Simulation summary

DFT (PBEsol) gives TiVSi (P4/nmm) (remark: doubtful: the cell is unstable against strain in DFT) a C11 of 188.3 GPa, a C12 of 215.2 GPa, a C13 of 91.77 GPa, a C33 of 368.6 GPa and a C44 of 98.14 GPa.